Calculated properties

Q: What does r²SCAN give for KYCu2O4 (P4/mmm) (at 600 kelvin)?
A: The median group velocity of heat-carrying phonons along the direction of highest thermal conductivity is 3.3 km/s and the median phonon lifetime (heat-carrying modes, κ_max direction) is 2.4 ps.

Q: What does r²SCAN+rVV10 give for Mg2Al2Te2S3 (P-3m1) (at 300 kelvin)?
A: The median group velocity of heat-carrying phonons along the direction of highest thermal conductivity is 1.9 km/s and the median phonon lifetime (heat-carrying modes, κ_max direction) is 12 ps.

Task: estimate the r²SCAN+rVV10 result for CsYbS2 (P63/mmc) (at 300 kelvin).
Answer: median group velocity of heat-carrying phonons along the direction of highest thermal conductivity 1.2 km/s and median phonon lifetime (heat-carrying modes, κ_max direction) 20 ps

Task: estimate the r²SCAN+rVV10 result for IrSbSe4 (C2/m) (at 600 kelvin).
Answer: median group velocity of heat-carrying phonons along the direction of highest thermal conductivity 2.1 km/s and median phonon lifetime (heat-carrying modes, κ_max direction) 11 ps

Q: What does r²SCAN give for SrCuScSe2S (Cmcm) (at 600 kelvin)?
A: The median group velocity of heat-carrying phonons along the direction of highest thermal conductivity is 1.9 km/s and the median phonon lifetime (heat-carrying modes, κ_max direction) is 3.2 ps.

Task: estimate the r²SCAN result for Zr2S (Pnnm) (at 600 kelvin).
Answer: median v_g (heat carriers, lowest-κ direction) 2.0 km/s and median relaxation time τ of the heat carriers in the most thermally resistive direction 9.7 ps

Task: estimate the r²SCAN+rVV10 result for BaAl2S4 (I422) (at 600 kelvin).
Answer: median v_g (heat carriers, lowest-κ direction) 1.7 km/s and median relaxation time τ of the heat carriers in the most thermally resistive direction 4.3 ps

Task: estimate the r²SCAN result for SrDy2S4 (Pnma) (at 300 kelvin).
Answer: median group velocity of heat-carrying phonons along the direction of highest thermal conductivity 1.6 km/s and median phonon lifetime (heat-carrying modes, κ_max direction) 8.5 ps

Task: estimate the r²SCAN result for BaZr2O5 (C2/m) (at 300 kelvin).
Answer: median group velocity of heat-carrying phonons along the direction of highest thermal conductivity 2.1 km/s and median phonon lifetime (heat-carrying modes, κ_max direction) 0.73 ps

Task: estimate the r²SCAN+rVV10 result for FeNbS5 (P21/m) (at 300 K).
Answer: median group velocity of heat-carrying phonons along the direction of highest thermal conductivity 2.1 km/s and median phonon lifetime (heat-carrying modes, κ_max direction) 8.6 ps

Q: What does r²SCAN give for Li2TaNbO4 (P-6m2) (at 300 kelvin)?
A: The median v_g (heat carriers, lowest-κ direction) is 3.7 km/s and the median relaxation time τ of the heat carriers in the most thermally resistive direction is 34 ps.

Q: What does r²SCAN+U give for BaMn(BO3)2 (R-3) (at 600 kelvin)?
A: The median group velocity of heat-carrying phonons along the direction of highest thermal conductivity is 2.6 km/s and the median phonon lifetime (heat-carrying modes, κ_max direction) is 3.3 ps.